Ag3Zn2F8 [C2/m, #12]; HSE12s; calculated energy gap 0.0 eV